First-principles data

| Formula | Space group | System | Method | Remark | Result |
|---|---|---|---|---|---|
| Nb2Fe3Ni | R-3m | spin-parallel state | AM05 | - | density of states within about 0.2 eV of the Fermi level 1.027 states/eV per atom; spin polarisation near the Fermi level 23.64 %; largest spin moment on one atom 1.119 μB |
| SrMoCO2 | P4/mmm | - | r²SCAN+rVV10 | doubtful | density of states within about 0.2 eV of the Fermi level 0.406 states/eV per atom |
| δ′-niobium nitride | - | - | HISS+SOC | - | density of states within about 0.2 eV of the Fermi level 0.123 states/eV per atom |
| U2N2Te | I4/mmm | applied [100]–[001] shear of +3.6% | PBEsol+SOC | - | density of states within about 0.2 eV of the Fermi level 1.557 states/eV per atom; largest spin moment on one atom 1.569 μB; largest orbital moment on one atom, in size 1.743 μB |
| ordered Ge0.8Si0.2C | R3m | - | DFT-LDA | - | density of states within about 0.2 eV of the Fermi level 0.158 states/eV per atom |
| ordered Ta0.5Nb0.5Co3 | Pmm2 | - | DFT (PBEsol) | - | density of states within about 0.2 eV of the Fermi level 1.259 states/eV per atom; spin polarisation near the Fermi level -18.61 %; shear modulus (Hill average) 109.3 GPa; Young's modulus (Hill average) 282.3 GPa; largest spin moment on one atom 0.622 μB; Poisson's ratio (Hill average) 0.291 |
| Cr3Al4 | I4/mmm | -2.4% (001) biaxial strain, out-of-plane dimension fixed | DFT (PBEsol) | - | density of states within about 0.2 eV of the Fermi level 0.490 states/eV per atom; spin polarisation near the Fermi level -10.24 %; largest spin moment on one atom 1.767 μB; magnetocrystalline anisotropy (positive for an easy axis) 0.020 meV/atom; magnetocrystalline anisotropy per volume (positive for an easy axis) 0.256 MJ/m³; orbital moment of the most magnetic element 0.001 μB |
| PdNi2InSb | P3m1 | +3% (0001) biaxial strain, out-of-plane dimension fixed | HSE06 hybrid DFT | - | density of states within about 0.2 eV of the Fermi level 0.401 states/eV per atom; energy relative to the unstrained cell 28.93 meV/atom; mean in-plane stress, positive in tension 8.625 GPa |
| Mn2AgAl3 | P4/mmm | uniaxial strain ∥ [001]: -4.5% | r2SCAN meta-GGA | - | density of states within about 0.2 eV of the Fermi level 0.331 states/eV per atom; spin polarisation near the Fermi level -8.81 %; largest spin moment on one atom 3.049 μB |
| Y4NO3 | Pm-3m | - | r²SCAN+rVV10 | - | density of states within about 0.2 eV of the Fermi level 0.295 states/eV per atom |
| Mg7Bi2 | P-31m | - | DFT (PBEsol) | doubtful | density of states within about 0.2 eV of the Fermi level 0.448 states/eV per atom |
| Au2Ga | Fm-3m | - | AM05 | - | density of states within about 0.2 eV of the Fermi level 0.349 states/eV per atom; mean Fermi velocity 12.65 10⁵ m/s; shear modulus (Hill average) 9.73 GPa; Young's modulus (Hill average) 28.41 GPa; elastic constant C11 122.0 GPa; elastic constant C12 115.2 GPa |
| CoNi5Cu4 | P4/mmm | uniaxial strain ∥ [100]: -2.4% | MS1 | doubtful: the average over energy may be far from the value at the Fermi level itself, and can even change the other way | density of states within about 0.2 eV of the Fermi level 0.642 states/eV per atom |
| Rh3NiAl6 | Amm2 | - | BEEF-vdW | - | density of states within about 0.2 eV of the Fermi level 0.452 states/eV per atom |
| Sc2N3 | P-3m1 | on the lattice of U2N3 | DFT-LDA | - | density of states within about 0.2 eV of the Fermi level 1.053 states/eV per atom |
| Zr5Ru4In | P4/mmm | uniaxially strained by +2.4% along [100], zero transverse strain | HSE06 hybrid DFT | doubtful | density of states within about 0.2 eV of the Fermi level 0.224 states/eV per atom |
| Sc4FeZnAlGa | R3m | - | vdW-DF2 | - | density of states within about 0.2 eV of the Fermi level 0.556 states/eV per atom |
| UPt2In | Fm-3m | - | MS0 | not the ground state | density of states within about 0.2 eV of the Fermi level 1.326 states/eV per atom; mean Fermi velocity 2.895 10⁵ m/s; spin polarisation near the Fermi level 54.36 %; largest spin moment on one atom 1.654 μB |
| Y3Si7 | Cmmm | - | BEEF-vdW | - | density of states within about 0.2 eV of the Fermi level 0.325 states/eV per atom |
| SrMgHg2In2 | P-3m1 | - | DFT (PBEsol) | - | density of states within about 0.2 eV of the Fermi level 0.433 states/eV per atom |
| barium titanium selenide (BaTiSe3) | P63/mmc | uniaxial strain ∥ [0001]: -2% | rMS-RPBEl | doubtful | density of states within about 0.2 eV of the Fermi level 0.351 states/eV per atom |
| SrCuSb2 | P4/nmm | - | DFT-LDA | - | density of states within about 0.2 eV of the Fermi level 0.464 states/eV per atom |
| Pt3Te2 | R32 | (11-20) biaxial strain, ε = +1.5% | N12-SX | - | density of states within about 0.2 eV of the Fermi level 0.253 states/eV per atom |
| Zr2TaS5Te | Cm | (001) biaxial strain, ε = -1% | vdW-DF2 | doubtful | density of states within about 0.2 eV of the Fermi level 0.441 states/eV per atom |
| Nb3W3Mo2 | Cmm2 | - | r2SCAN meta-GGA | - | density of states within about 0.2 eV of the Fermi level 0.561 states/eV per atom |
| Ta2Au3 | I4/mmm | - | DFT (PBEsol) | - | density of states within about 0.2 eV of the Fermi level 0.582 states/eV per atom |
| Ga2Sb2NP3 | P3m1 | lattice fixed to that of Ga2Al2NP3 | DFT (PBEsol) | - | density of states within about 0.2 eV of the Fermi level 0.326 states/eV per atom |
| CuN2 | R-3m | lattice fixed to that of CuO2 | r²SCAN+D3(BJ) | - | density of states within about 0.2 eV of the Fermi level 0.460 states/eV per atom; mean Fermi velocity 3.840 10⁵ m/s |
| Sc2Si3 | Immm | - | DFT (PBEsol) | - | density of states within about 0.2 eV of the Fermi level 0.250 states/eV per atom |
| TiNbPd8 | P4/m | P = 6 GPa | r2SCAN meta-GGA | - | density of states within about 0.2 eV of the Fermi level 0.820 states/eV per atom |
| Sc4PdPt2Ga | R-3m | uniaxial strain ∥ [0001]: -0.75% | DFT (PBEsol) | - | density of states within about 0.2 eV of the Fermi level 0.613 states/eV per atom; energy relative to the unstrained cell 0.525 meV/atom; uniaxial stress, positive in tension -1.196 GPa |
| WSeTe | P3m1 | - | r²SCAN+rVV10 | - | density of states within about 0.2 eV of the Fermi level 0.330 states/eV per atom |